compound & space group & system & functional & result & expt. \\
\hline
Pb$_3$Si$_5$ & Amm2 & - & DFT-PBEsol & volume 26 Å³/atom & - \\
ZB InP & - & uniaxial strain ε = -1.5% along [110] & DFT-PBEsol & density 4.798 g/cm³; mean distance to the nearest neighbour 2.536 Å; shortest distance from P to its first shell of neighbours 2.536 Å; longest distance from P to its first shell of neighbours 2.544 Å; mean transverse strain 0.419 % & unstrained InP (F-43m): density 4.79 g/cm³ (theoretical density) \\